DFT results

Formula, Symmetry, Method, min. optical phonon freq. at Γ (imag. as negative) [cm^-1]
PdNiSi, Amm2, PBEsol, 73.88